First-principles data

formula & symmetry & system & method & remark & result \\
\hline
spinel ZnGa2O4 & Fd-3m & +3% uniaxial strain along [110] & DFT (PBEsol) & - & energy relative to the unstrained cell 6.221 meV/atom; uniaxial stress, positive in tension 6.367 GPa \\
ZnO (zinc monoxide) & No. 108 & biaxial ε∥ = -4.5%, (110) plane & DFT (PBEsol) & - & energy relative to the unstrained cell 40.93 meV/atom; mean in-plane stress, positive in tension -10.47 GPa \\
ordered Sc0.25Ga0.25Al0.5N & No. 111 & uniaxial strain ε = -3% along [001] & r2SCAN meta-GGA & - & energy relative to the unstrained cell 4.397 meV/atom; uniaxial stress, positive in tension -3.650 GPa \\
bcc elemental tantalum & - & (111) biaxial strain, ε∥ = -1.5%, ε⊥ = 0 & EAM (force field) & - & energy relative to the unstrained cell 11.61 meV/atom; mean in-plane stress, positive in tension -7.092 GPa \\
K2LiAlH6 & Fm-3m & +1.6% biaxial strain in the (001) plane, other dimensions held & WC & - & energy relative to the unstrained cell 1.103 meV/atom; mean in-plane stress, positive in tension 1.127 GPa \\
wurtzite Si0.5Ge0.5 & - & biaxial ε∥ = +2.4%, (0001) plane & MS1 & - & energy relative to the unstrained cell 16.21 meV/atom; mean in-plane stress, positive in tension 4.941 GPa \\
orthorhombic SiS2 & Ibam & -3% uniaxial strain along [100] & PBEsol+D3(BJ) & doubtful: it relaxed to a cell whose proportions differ from the given one's by over 8% & energy relative to the unstrained cell 0.430 meV/atom; uniaxial stress, positive in tension -0.184 GPa \\
B1 magnesium selenide & - & uniaxial strain ε = -0.75% along [111] & PBEsol+D3 & - & energy relative to the unstrained cell 0.430 meV/atom; uniaxial stress, positive in tension -0.880 GPa \\